Compound & Case & Theory & Remark & Stable defect charge at E$_{F}$ − E$_{V}$ = 0, with E$_{V}$ that of a-InGa$_{3}$Zn$_{2}$O$_{8}$ [e] & Stable charge state at the CBM of amorphous InGa$_{3}$Zn$_{2}$O$_{8}$ [e] \\
\hline
N on O's site near the interface of amorphous HfO2 on amorphous InGa3Zn2O8 & 2.3 Å into the amorphous InGa3Zn2O8 from interface 1, at a site bonded to 2 Ga + 1 In & TASK & one site in one model; shallow levels aren't counted; includes a wider rearrangement of the stack; a more oxidized form may be more stable; its depth differs with its charge & 5 & -1 \\
Cl interstitial near the amorphous Al$_{2}$O$_{3}$/amorphous InGa$_{3}$Zn$_{2}$O$_{8}$ interface & 1.3 Å into the amorphous InGa$_{3}$Zn$_{2}$O$_{8}$ layer from interface #2, charge-+1 geometry bonded to 1 Ga + 1 In + 1 Zn, charge--1 geometry bonded to 1 Ga + 1 Zn & TASK & one site in one model; shallow levels aren't counted; includes a wider rearrangement of the stack; the defect moves or rebonds away from this site & 1 & -1 \\